DFT results

We ran ωB97M-V//ωB97X-D3(BJ) on the gas-phase dissociation GeMe2(NMe2)⁻ → GeMe2⁻ + NMe2 (remark: not checked against measurements) and found that its dissociation energy D_0 is 2.80 eV. When the gas-phase dissociation SnH2(NMe2)⁺ → SnH(NMe2)⁺ + H is calculated with ωB97M-V//ωB97X-D3(BJ) (remark: not checked against measurements), the dissociation energy D_0 is 2.57 eV. When the gas-phase dissociation ReH2⁻ → ReH⁻ + H is calculated with ωB97M-V//ωB97X-D3(BJ) (remark: not checked against measurements), the dissociation energy D_0 is 3.29 eV. When the gas-phase dissociation hfac⁻ → CF3C(O)CHCO⁻ + CF3 (parent molecule: the neutral radical of the hexafluoroacetylacetonato ligand) is calculated with ωB97M-V//ωB97X-D3(BJ) (remark: not checked against measurements), the dissociation energy D_0 is 3.83 eV. When the gas-phase reaction IrO2(OH)⁻ → IrO(OH) + O⁻ is calculated with ωB97M-V//ωB97X-D3(BJ) (remark: not checked against measurements), the dissociation energy D_0 is 5.17 eV. We ran ωB97M-V//ωB97X-D3(BJ) on the gas-phase dissociation Rh(MeCp)(C2H4)⁻ → Rh(C2H4) + MeCp⁻ (remark: not checked against measurements) and found that its dissociation energy D_0 is 2.49 eV. When the gas-phase dissociation Si(iBu)F3⁺ → Si(iBu)F2⁺ + F is calculated with ωB97M-V//ωB97X-D3(BJ) (remark: not checked against measurements), the dissociation energy D_0 is 3.61 eV. When the reaction Pt(OH)2⁺(g) → Pt(OH)⁺(g) + OH(g) is calculated with ωB97M-V//ωB97X-D3(BJ) (remark: not checked against measurements; a ground state's spin is unsure), the dissociation energy D_0 is 2.92 eV. When gas-phase fragmentation of the CBr3I⁻ anion to CBr2I⁻ and atomic bromine is calculated with ωB97M-V//ωB97X-D3(BJ) (remark: not checked against measurements), the dissociation energy D_0 is 1.69 eV. When the gas-phase dissociation P(CF3)2⁺ (rearranged) → P(CF3)⁺ (rearranged) + CF3 is calculated with ωB97M-V//ωB97X-D3(BJ) (remark: not checked against measurements), the dissociation energy D_0 is 2.41 eV. We ran ωB97M-V//ωB97X-D3(BJ) on the gas-phase dissociation IrMe⁻ → Ir⁻ + CH3 (remark: not checked against measurements) and found that its dissociation energy D_0 is 2.43 eV. We ran ωB97M-V//ωB97X-D3(BJ) on the gas-phase dissociation AlH2(NiPr2)⁺ → AlH2 + NiPr2⁺ (rearranged) (remark: not checked against measurements) and found that its dissociation energy D_0 is 1.56 eV. We ran ωB97M-V//ωB97X-D3(BJ) on the gas-phase dissociation AlMe2(iBu)⁺ → AlMe(iBu)⁺ + CH3 (remark: not checked against measurements) and found that its dissociation energy D_0 is 1.06 eV. We ran ωB97M-V//ωB97X-D3(BJ) on gas-phase fragmentation of the BCl2(O2CH)⁻ anion to BCl(O2CH)⁻ and atomic chlorine (remark: not checked against measurements) and found that its dissociation energy D_0 is 3.92 eV. When the gas-phase dissociation Sn(SiH3)4⁺ → Sn(SiH3)3⁺ + SiH3 is calculated with ωB97M-V//ωB97X-D3(BJ) (remark: not checked against measurements), the dissociation energy D_0 is 1.14 eV. When the gas-phase release of a singly charged chlorine cation from IrCl3⁺ to form IrCl2 is calculated with ωB97M-V//ωB97X-D3(BJ) (remark: not checked against measurements; a ground state's spin is unsure), the dissociation energy D_0 is 5.74 eV. When the gas-phase dissociation Ti(iPr)(OMe)3⁻ → Ti(OMe)3⁻ + iPr is calculated with ωB97M-V//ωB97X-D3(BJ) (remark: not checked against measurements), the dissociation energy D_0 is 2.37 eV. When the gas-phase dissociation SF2⁻ → SF⁻ + F is calculated with ωB97M-V//ωB97X-D3(BJ) (remark: not checked against measurements), the dissociation energy D_0 is 3.08 eV. When YH⁻ → H⁻ + Y (gas phase) is calculated with ωB97M-V//ωB97X-D3(BJ) (remark: not checked against measurements; an atom's spin-orbit lowering may be too small), the dissociation energy D_0 is 2.23 eV. When the gas-phase dissociation WCl5(C2H4)⁻ → WCl5⁻ + C2H4 is calculated with ωB97M-V//ωB97X-D3(BJ) (remark: not checked against measurements; far from the other functionals), the dissociation energy D_0 is 0.37 eV. We ran ωB97M-V//ωB97X-D3(BJ) on the gas-phase dissociation TeMe(SMe)⁻ → TeMe + SMe⁻ (remark: not checked against measurements) and found that its dissociation energy D_0 is 0.88 eV. When the gas-phase dissociation HfCpCl2⁺ → HfCl2 + Cp⁺ is calculated with ωB97M-V//ωB97X-D3(BJ) (remark: not checked against measurements), the dissociation energy D_0 is 6.14 eV. We ran ωB97M-V//ωB97X-D3(BJ) on the gas-phase dissociation Fe(acac)2⁻ → Fe(acac)⁻ + acac (acac: acetylacetonato) (remark: not checked against measurements; spin-contaminated) and found that its dissociation energy D_0 is 4.34 eV. We ran ωB97M-V//ωB97X-D3(BJ) on S loss from MoOS⁺ to give MoO⁺ in the gas phase (remark: not checked against measurements; a ground state's spin is unsure) and found that its dissociation energy D_0 is 3.84 eV. When the gas-phase dissociation Hf(EtCp)(NMe2)⁻ → Hf(EtCp) + NMe2⁻ is calculated with ωB97M-V//ωB97X-D3(BJ) (remark: not checked against measurements), the dissociation energy D_0 is 3.65 eV. We ran ωB97M-V//ωB97X-D3(BJ) on the gas-phase dissociation ZnH(NHtBu)⁺ → ZnH⁺ + NHtBu (remark: not checked against measurements) and found that its dissociation energy D_0 is 3.34 eV. When the gas-phase dissociation InBr3(PMe3)⁺ (in loosely held pieces) → InBr2(PMe3) + Br⁺ is calculated with ωB97M-V//ωB97X-D3(BJ) (remark: not checked against measurements), the dissociation energy D_0 is 6.41 eV. When the unimolecular decomposition of the isolated, weakly bound Pt(CO)2(OH2)⁻ complex to Pt(CO)2⁻ and H2O is calculated with ωB97M-V//ωB97X-D3(BJ) (remark: not checked against measurements), the dissociation energy D_0 is 0.43 eV. When La-atom loss from La(NH2)⁻ to give NH2⁻ in the gas phase is calculated with ωB97M-V//ωB97X-D3(BJ) (remark: not checked against measurements; an atom's spin-orbit lowering may be too small), the dissociation energy D_0 is 3.76 eV. When the gas-phase dissociation SiHClBr⁻ → SiHBr + Cl⁻ is calculated with ωB97M-V//ωB97X-D3(BJ) (remark: not checked against measurements), the dissociation energy D_0 is 2.19 eV. We ran ωB97M-V//ωB97X-D3(BJ) on the gas-phase dissociation MoCpCl(CO)⁺ → MoCl(CO) + Cp⁺ (remark: not checked against measurements; a ground state's spin is unsure) and found that its dissociation energy D_0 is 5.18 eV. We ran ωB97M-V//ωB97X-D3(BJ) on the gas-phase dissociation BMe2(NMe3)⁺ → BMe2 + NMe3⁺ (remark: not checked against measurements) and found that its dissociation energy D_0 is 4.65 eV.